Compound; Symmetry; Method; Density [g/cm³]; Energy above competing phases [meV/atom]; Cohesive energy [eV/atom]
tetragonal Cd₂InNaTe₄; No. 121; r²SCAN+rVV10; 5.03; 25; 2.64